Simulation summary

## ordered Na0.5Li0.5CoS2 (space group P-3m1), temperature: 300, bands: hse06, carriers: holes, doping: 19
strained cells' levels (r²SCAN, without spin-orbit coupling) results
DP constant for holes: 0.9 eV

## ordered Cs2Sn0.5Si0.5P2 (space group C2)
r²SCAN+rVV10 results
B0: 19 GPa

## ordered CrSeI0.5Br0.5 (space group Ama2)
HSE06 results
calculated direct band gap: 0.60 eV

## vanadium nickel phosphide (VNiP) (space group Pnma)
r2SCAN results
volume per atom: 11.5 A^3/atom

## YAuSi (space group P63mc)
r²SCAN with spin-orbit coupling results
r2SCAN mean spin splitting at EF: 25 meV

## PbZnS4C4N4 (space group C2)
r²SCAN, of the electrons alone, at long wavelengths results
RI: 1.853
optical birefringence: 0.361

## Li2NiUO4 (space group Imm2)
r²SCAN+U results
total magnetic moment per atom: 0.00 μB/atom

## CaIn7Ga (space group Fmm2)
r²SCAN, from the optical spectrum results
plasma frequency of the conduction electrons: 6.67 eV

## YPtIn intermetallic (space group P-62m)
r2SCAN results
volume per atom: 21.7 A^3/atom

## cesium lead tantalum oxide (CsPb2Ta3O10) (space group Amm2)
r2SCAN results
electron effective mass for density of states calculations: 1.69 m_e
lightest principal electron mass: 0.41 m_e
energy separation to the next conduction band at the CBM: 0.00 eV
hole density-of-states effective mass: 1.93 m_e
lowest hole effective mass in any crystal direction: 0.56 m_e
splitting between the top two valence bands at the VBM: 0.22 eV

## HfSiAs (space group P4/nmm)
r2SCAN results
volume per atom: 17.7 A^3/atom

## ReOs3Si3P (space group R3)
r2SCAN results
volume per atom: 13.7 A^3/atom

## niobium beryllium hydride (NbBeH) (space group Cmcm)
r2SCAN results
resistivity ρ at 300 K: 14.8 μΩ-cm

## vacancy-ordered double perovskite PtCs2I6
a fit to the RPA's screening (on r²SCAN's bands) results
inverse screening length: 1.14 Å⁻¹

## spinel Ti2CuS4
r2SCAN results
maximum atomic magnetic moment μ_max: 0.28 μ_B
Js: 0.06 T
modulus of the electron spin polarization P(EF): 52 %
lowest energy among non-FM spin configurations, referenced to FM: 7 meV per magnetic atom

## lead bismuth telluride (PbBiTe) (space group P3m1)
r²SCAN+rVV10 results
solar-weighted absorptance of a planar surface: 6 %
plasmonic FOM (−Re ε/Im ε) at 532 nm: 4.79
reflectance at 532 nm: 91 %
daylight transmittance at a film thickness of 10 nm: 35 %